Q: What does RPBE//rev-vdW-DF2 give for SiCl4 adsorbed on Si-terminated hexagonal MoSi2(10-11) (remark: the same calculation in rev-vdW-DF2 missed its lab check)?
A: The adsorption energy ΔE_ads (exothermic negative) is 0.22 eV and the formation energy relative to HCl(g), SiH₄(g) and H₂(g) is -2.53 eV.

Q: What does HSE06-D3//r²SCAN+rVV10 give for EtCOOH adsorbed on hydroxylated anatase TiO2(001), with 4.7 terminal OH per nm² (associative (non-dissociative) adsorption at 0.78 nm⁻²) (remark: not checked against measurements; the real surface's reconstruction is left out)?
A: The adsorbate binding energy Eb (more negative = stronger binding) is -0.82 eV.

Task: estimate the rev-vdW-DF2//r²SCAN+rVV10 result for Si₂Cl₆ adsorbed on a clean amorphous InGaZnO₄ surface (associative (non-dissociative) adsorption at 0.86 nm⁻²) (remark: not checked against measurements; one small patch, and a learned potential made the glass; at best metastable, as a reacted form is lower in r2SCAN+rVV10).
Answer: adsorbate binding energy Eb (more negative = stronger binding) -1.58 eV

Task: estimate the rev-vdW-DF2 result for Co(iPr-dad)2 adsorbed on Al/Co-terminated CoAl(110) (iPr-dad: 1,4-diisopropyl-1,4-diazabutadiene) (remark: this method missed its lab check).
Answer: adsorption energy ΔE_ads (exothermic negative) -2.08 eV and ΔE_form (ref. Co(s), CH₄(g), NH₃(g), H₂(g)) 13.94 eV

Q: What does r²SCAN+rVV10 give for AlH3(NEtMe2) adsorbed on bare Cu(111) (associative (non-dissociative) adsorption at 1.14 nm⁻²) (remark: this method missed its lab check; at best metastable, as a reacted form is lower in r2SCAN+rVV10)?
A: The adsorbate binding energy Eb (more negative = stronger binding) is -2.00 eV.

Q: What does vdW-DF2 give for NH₂ on the bare palladium (111) surface (associative (non-dissociative) adsorption at 0.95 nm⁻²) (remark: the same calculation in r2SCAN+rVV10 missed its lab check)?
A: The adsorbate binding energy Eb (more negative = stronger binding) is -2.13 eV.

Task: estimate the RPBE//rev-vdW-DF2 result for RuCp2 adsorbed on Ru(10-11) (remark: the same calculation in rev-vdW-DF2 missed its lab check).
Answer: adsorption energy ΔE_ads (exothermic negative) 0.29 eV and reaction energy of formation from solid ruthenium, gaseous CH₄ and gaseous H₂ 13.28 eV

Task: estimate the rev-vdW-DF2//r²SCAN+rVV10 result for atomic N on mono-H-terminated Si(111) (coverage of 0.87 nm⁻²) (remark: not checked against measurements; at best metastable, as a reacted form is lower in r2SCAN+rVV10; a bond of the surface opens).
Answer: adsorbate binding energy Eb (more negative = stronger binding) -4.25 eV and ΔE_ads relative to ½ N₂(g) 0.91 eV

Q: What does ωB97M-V//r²SCAN+rVV10 give for atomic N adsorbed on Si0.5Ge0.5(100)-(2×1), with one H on each dimer atom (coverage of 0.82 nm⁻²) (remark: not checked against measurements; one random arrangement of the alloy; at best metastable, as a reacted form is lower in r2SCAN+rVV10; a bond of the surface opens)?
A: The adsorbate binding energy Eb (more negative = stronger binding) is -4.03 eV and the ΔE_ads relative to ½ N₂(g) is 0.98 eV.

Task: estimate the HSE06-D3//r²SCAN+rVV10 result for N2H4 adsorbed on amorphous SiO2 with 4.1 Si-CH3 per nm² (coverage 0.69 per nm², intact) (remark: not checked against measurements; one small patch, and a learned potential made the glass).
Answer: adsorbate binding energy Eb (more negative = stronger binding) -0.56 eV

Task: estimate the HSE06-D3//r²SCAN+rVV10 result for Ti(OMe)4 adsorbed on β-Si3N4(0001) with 6.0 NH2 and 6.0 NH per nm² (associative (non-dissociative) adsorption at 0.67 nm⁻²) (remark: not checked against measurements; counts from the monomer, though the vapour can be largely dimers).
Answer: adsorbate binding energy Eb (more negative = stronger binding) -1.01 eV

Q: What does ωB97M-V//r²SCAN+rVV10 give for Te(SiMe3)2 adsorbed on hydroxylated α-Al2O3(0001), with 15.3 bridging OH per nm² (coverage 0.73 per nm², intact) (remark: not checked against measurements)?
A: The adsorbate binding energy Eb (more negative = stronger binding) is -0.97 eV.

Task: estimate the rev-vdW-DF2 result for BH2OC(CH3)(CHC(CH3)(O)) adsorbed on Ir(211) (remark: this method missed its lab check; a bond is so stretched that an adsorbate may be little more than its pieces; some starts fell apart, so it may be short-lived).
Answer: adsorption energy ΔE_ads (exothermic negative) -2.70 eV and ΔE_form (ref. BH₃(g), H₂O(g), CH₄(g), H₂(g)) 0.86 eV

Q: What does RPBE-D3//r²SCAN+rVV10 give for acetic acid adsorbed on bare monoclinic ZrO2(-111) (associative (non-dissociative) adsorption at 0.75 nm⁻²) (remark: at best metastable, as a reacted form is lower in r2SCAN+rVV10)?
A: The adsorbate binding energy Eb (more negative = stronger binding) is -0.91 eV.

Q: What does rev-vdW-DF2//r²SCAN+rVV10 give for aniline adsorbed on bare monoclinic HfO2(001) (associative (non-dissociative) adsorption at 0.95 nm⁻²) (remark: the surface is metastable, as it has a lower form)?
A: The adsorbate binding energy Eb (more negative = stronger binding) is -1.43 eV.

Task: estimate the ωB97M-V//r²SCAN+rVV10 result for AlCl₃ on GaN(10-10) capped by one F per surface Ga and one H per surface N (associative (non-dissociative) adsorption at 1.01 nm⁻²) (remark: not checked against measurements; counts from the monomer, though the vapour can be largely dimers; at best metastable, as a reacted form is lower in r2SCAN+rVV10).
Answer: adsorbate binding energy Eb (more negative = stronger binding) -1.69 eV

Q: What does r²SCAN+rVV10 give for tBuCOOH adsorbed on Mo(110), with half a layer of O in threefold hollows (2×1) (associative (non-dissociative) adsorption at 0.89 nm⁻²) (remark: not checked against measurements)?
A: The adsorbate binding energy Eb (more negative = stronger binding) is -1.63 eV.

Q: What does rev-vdW-DF2//r²SCAN+rVV10 give for SiH₄ on the (100)-(2×1) face of diamond with one H per dimer atom (associative (non-dissociative) adsorption at 0.99 nm⁻²) (remark: not checked against measurements)?
A: The adsorbate binding energy Eb (more negative = stronger binding) is -0.16 eV.

Task: estimate the vdW-DF2 result for Pt(MeCp)Me3 adsorbed on TiN(111), with a full layer of O in the places of the next N (associative (non-dissociative) adsorption at 1.08 nm⁻²) (remark: not checked against measurements; an idealized termination; a bond of the surface opens).
Answer: adsorbate binding energy Eb (more negative = stronger binding) -0.94 eV

Task: estimate the ωB97M-V//r²SCAN+rVV10 result for SiMe3Cl adsorbed on a free monolayer of WSe2 (associative (non-dissociative) adsorption at 0.66 nm⁻²) (remark: not checked against measurements).
Answer: adsorbate binding energy Eb (more negative = stronger binding) -0.46 eV

Q: What does rev-vdW-DF2//r²SCAN+rVV10 give for SiMe3Cl adsorbed on fluorinated rutile SnO2(110), with 4.7 terminal F and 4.7 bridging F per nm² (associative (non-dissociative) adsorption at 0.78 nm⁻²) (remark: not checked against measurements; depends on the slab's thickness)?
A: The adsorbate binding energy Eb (more negative = stronger binding) is -0.48 eV.

Task: estimate the r²SCAN+rVV10 result for MeOH adsorbed on a free monolayer of WS2 (associative (non-dissociative) adsorption at 0.72 nm⁻²) (remark: not checked against measurements).
Answer: adsorbate binding energy Eb (more negative = stronger binding) -0.23 eV

Q: What does RPBE give for NO adsorbed on bare CoSi2(111), ending in a Si-Co-Si trilayer (coverage 0.91 per nm², intact) (remark: not checked against measurements)?
A: The adsorbate binding energy Eb (more negative = stronger binding) is -1.29 eV.

Q: What does RPBE//rev-vdW-DF2 give for AlCl₂I on Al-terminated gamma-TiAl(110) (remark: the same calculation in rev-vdW-DF2 missed its lab check; some starts fell apart, so it may be short-lived)?
A: The adsorption energy ΔE_ads (exothermic negative) is -1.25 eV and the ΔE_form (ref. Al(s), HCl(g), HI(g), H₂(g)) is -4.06 eV.